When LaAuTl$_2$ (Cmcm, No. 63) is calculated with r2SCAN+rVV10, the weighted surface energy of the Wulff shape is 0.848 J/m^2, the surface area fraction of the dominant form on the equilibrium crystal shape is 32 %, the Wulff shape flatness is 1.14, the elongation of the equilibrium morphology is 1.14, the ECS sphericity is 0.95 and the E$_{form}$ (5 nm NP) is -0.325 eV atom⁻¹. When a neutral Se vacancy (V$_{Se}$) in Dy$_2$Se$_3$ (Fddd, No. 70) (Se-rich conditions) is calculated with r²SCAN, the defect formation enthalpy ΔH$_f$ is 4.5 eV. We ran r²SCAN on BaCu$_2$GeS$_4$ (I-42m, No. 121) and found that its magnetic moment is 0.0 μB/atom. We ran r²SCAN on defect chalcopyrite HgGa2S4 (I-4) and found that its ρ is 4.85 g/cm^3, its energy relative to competing phases is -28 meV/atom and its cohesive energy is 3.24 eV atom⁻¹. Experiment gives HgGa2S4 (I-4) a density of 5 g/cm³ (defect chalcopyrite). When BaTe$_2$O$_6$ (Cmcm, No. 63) is calculated with the study of doping limits (r2SCAN, against HSE06's band edges), the n-type doping limit below the conduction band minimum is 0.71 eV and the p-type dopability limit above the valence band edge is 1.01 eV. We ran r2SCAN+rVV10 on SrLaPt (Pmmn) (remark: with spin-orbit coupling) and found that its energy relative to competing phases is 42 meV/atom. We ran r2SCAN+rVV10 on the (001) surface of Ga3(BN4O12)(NO2)4(NO3)12 (I-4) (remark: may be polar) and found that its surface energy per unit area is 0.2 J/m^2. We ran HSEsol on Hg$_{27}$TeS$_{26}$ (F-43m, No. 216) and found that its magnetic moment is 0.0 μB/atom. When ordered In$_{0.75}$Al$_{0.25}$N (Cm, No. 8) is calculated with r²SCAN, the surface area fraction of the dominant form on the equilibrium crystal shape is 30 %. When KTbS$_2$ (R-3m, No. 166) is calculated with rev-vdW-DF2, the E$_f$ is -2.0 eV atom⁻¹. When Ra$_3$Sc$_4$O$_9$ (R-3m, No. 166) is calculated with r²SCAN, the bulk modulus B is 131 GPa. We ran r²SCAN on ZnBe$_2$Te$_3$(22-1) (Cc, No. 9) and found that its surface energy per unit area is 0.5 J/m^2. We ran r²SCAN on a neutral O vacancy (V$_{O}$) in Sr$_2$GdRuO$_6$ (P2$_1$/c, No. 14) and found that its change in total cell magnetization due to one vacancy is 1.17 Bohr magnetons. We ran the study of a defect (r2SCAN, against HSE06's band edges) on Ag at an interstitial site (Ag$_{i}$) in InAl$_2$P$_3$ (Cc, No. 9) and found that its defect formation energy (DFE) with E$_F$ at the center of the band gap, under defect-favoring growth conditions is 1.80 eV and its formation energy of the interstitial with the Fermi level at midgap, referenced to the pure element is 1.80 eV. We ran r²SCAN on ZrTiAg(103) (I4mm, No. 107) and found that its surface energy per unit area is 1.7 J/m^2. When Ag2GeS3 (Cmc21) is calculated with r²SCAN, the electronic dielectric constant is 7.20, the frequency of the softest optical mode at the Brillouin-zone center is 26 cm-1 and the ω$_{max}$(Γ) with LO–TO splitting is 438 cm-1.